crystal  case  method  remark  result
vacuum-separated ZrO2 (111) slab containing 5 cation planes and constructed from the non-centrosymmetric orthorhombic structure (space group Pca2_1)  bulk polarization along c, pristine surfaces  one-shot HSE06 on r2SCAN+rVV10 orbitals and geometries  not checked against measurements; includes the effect of the field from its faces' net charge  surface excess energy per unit area relative to the parent crystal, averaged over both sides 1.245 J m-2; ΔE vs. bulk monoclinic (P21/c) 418.1 meV per cation
vacuum-separated HfO2 (101) slab containing 8 cation planes and constructed from the non-centrosymmetric orthorhombic structure (space group Pca2_1)  1×2 slab, polar c axis, 3 added F⁻ at the positive face and as many F on O sites at the negative face per 73 Å² cell  PBEsol on r2SCAN+rVV10 geometries  not checked against measurements; includes the effect of the field from its faces' net charge  slab excess energy over the bulk crystal and isolated HF and H2O at 0 K, divided by the combined area of both faces 0.862 J m-2; E_rel w.r.t. bulk monoclinic P21/c, HF(g) and H2O(g) at 0 K 304.9 meV per cation; ΔE per added surface charge pair vs. the bare slab (HF consumed, H2O released, ΔE < 0 is favorable) -3.354 eV
a free-standing (001) film of 6 cation layers cut from polar orthorhombic (Pca21) Hf0.5Zr0.5O2  polar axis c, Hf and Zr in alternate planes, with 1 × (3 O replaced by 2 N) on each face per 26 Å² cell, faces named by its polarization as cut  r2SCAN on r2SCAN+rVV10 geometries  not checked against measurements; the film left that phase as it relaxed, and what it became depends on the search  slab excess energy over the bulk crystal and isolated NH3 and H2O at 0 K, divided by the combined area of both faces 5.023 J m-2; E_rel w.r.t. bulk monoclinic P21/c, NH3(g) and H2O(g) at 0 K 1437.2 meV per cation; E_vac at the face with positive polarisation charge referenced to E_vac at the face with negative polarisation charge 0.22 eV
unsupported w-AlN(0001) film (P6_3mc, 3 cation layers)  bare, faces named by its polarization as cut  r2SCAN on r2SCAN+rVV10 geometries  not checked against measurements; the film left that phase as it relaxed, and what it became depends on the search  surface excess energy per unit area relative to the parent crystal, averaged over both sides 1.873 J m-2; relative energy (bulk P63mc wurtzite taken as zero) 649.3 meV per cation; E_vac at the face with positive polarisation charge referenced to E_vac at the face with negative polarisation charge 0.00 eV